crystal	space group	case	theory	remark	result
Hf4C2SbTe	P-6m2	Mo substituting for Sb, 1 in 4	DFT (PBEsol)	-	energy of substitution 2.74 eV
double perovskite ReLa2LiO6	-	(010) surface, 5.7 Å thin film	DFT (PBEsol)	-	specific surface energy 1.07 J/m²
Bi3SbS2Te4	P1	neutral vacancy on the Bi sublattice (VBi) (next to 4 S and 2 Te), periodic cell with 30 atoms	HSE06+D3(BJ)	-	calculated electronic gap between occupied and empty levels 0.000 eV
RuMgCa2O6	C2/m	substitutional Sr on the Mg site (SrMg), on 1 of 4 sublattice sites	r²SCAN+rVV10	-	DOS near E_F (about ±0.4 eV) 0.295 states/eV per atom; spin polarisation near the Fermi level 98.36 %; M_tot per cell 8 μ_B; max. atomic spin moment m_s 1.214 μ_B
Al2GaIn4As7	Cm	neutral vacancy on the As sublattice (VAs) (site 4 of 7), 42-atom host supercell, chemical potentials taken from the elemental phases	hybrid DFT (HSE06)	doubtful: it includes the strain energy of another functional's geometry	formation energy E_f 3.26 eV
PtSnTiS6	R3	two-dimensional (2D) nanosheet, thickness of 3 layers	HSEsol	-	effective mass of electrons 0.95 m0
TaTl3S3Se	R3m	neutral vacancy on the S sublattice (VS), 32-atom host supercell, chemical potentials taken from the elemental phases	hybrid DFT (HSE06)	doubtful: it includes the strain energy of another functional's geometry	formation energy E_f 4.02 eV
Cs3Te2Se2	P-1	(110) surface, 4.4 Å thin film	DFT (PBEsol)	-	DOS near E_F (about ±0.2 eV) 1.559 states/eV per atom
NiPtC6N6	Fm-3m	neutral C antisite on the N site (CN), periodic cell with 28 atoms	hybrid DFT (HSE06)	doubtful	calculated largest eigenvalue gap in the neighborhood of the Fermi level 1.817 eV
hcp Co	P63/mmc	Sn substituting for Co, 1 in 36	DFT (PBEsol)	-	DOS near E_F (about ±0.4 eV) 0.986 states/eV per atom; spin polarisation near the Fermi level -45.54 %; max. atomic spin moment m_s 1.667 μ_B
CoFe3Ta2	-	(10-10)-oriented film, thickness ≈ 12 Å, indices referred to the ordered cell, Ru substituted for the outermost Fe	HSE03	doubtful: the cells may be in different spin or electronic states, so their differences needn't come from the stated change	magnetic moment 1.40 μB per atom
SnAgScS3	Cmcm	-	DFT (r2SCAN)	doubtful: it includes the strain energy of another functional's geometry	formation energy per atom -1.08 eV/atom
ZnAu2Sc	Fm-3m	substitutional Nb on the Sc site (NbSc), 25% Nb substitution	DFT (r2SCAN)	-	DOS near E_F (about ±0.4 eV) 0.455 states/eV per atom
Sb4Te3	R-3m	substitutional Ti on the Sb site (TiSb) (6-fold site), on 1 of 16 sublattice sites	hybrid DFT (HSE06)	-	calculated electronic gap between occupied and empty levels 0.088 eV; M_tot per cell 1 μ_B; max. atomic spin moment m_s 0.926 μ_B
TaSi7C8	Cm	neutral Ta antisite on the Si site (TaSi) (site 7 of 7), periodic cell with 32 atoms	r²SCAN+SOC	-	DOS near E_F (about ±0.4 eV) 0.215 states/eV per atom
WNb4HfC4	P-1	neutral vacancy on the C sublattice (VC) (next to 1 Hf, 3 Nb and 2 W), 30-atom host supercell, chemical potentials taken from the elemental phases	hybrid DFT (HSE06)	doubtful: it includes the strain energy of another functional's geometry	formation energy E_f 1.15 eV
PuAl2	Fd-3m	-	r²SCAN+SOC	-	max. atomic spin moment m_s 5.088 μ_B; largest magnitude of the atomic orbital moment μ_L 1.815 μ_B
PtZrSSe3	Cm	-	r²SCAN+D3(BJ)	-	mean atomic volume 23.1 Å³ per atom
MgCuIn4	I4/mcm	Ag substituting for Cu, 1 in 4	r²SCAN+SOC	doubtful: it includes the strain energy of another functional's geometry	energy of substitution -0.15 eV
Pb3MgS3Se	Cm	-	MACE-MPA-0 (machine-learned potential)	-	softest optical mode frequency at q = 0 (negative if unstable) 38.54 cm⁻¹
Ti6O	C2/m	P substituting for O, 1 in 4	BLYP	doubtful: it includes the strain energy of another functional's geometry	energy of substitution 4.92 eV
PdZrHfMg	P4mm	-	r²SCAN+SOC	doubtful: it includes the strain energy of another functional's geometry	formation energy per atom -0.41 eV/atom
BiIn2Sb	P-4m2	-	GAM	-	calculated VBM–CBM gap 0.00 eV
Y3ZnGa2	P-3m1	neutral Y-on-Zn antisite, 36-atom cell, from the pure elements	MACE-MPA-0 (machine-learned potential)	-	formation energy E_f 1.39 eV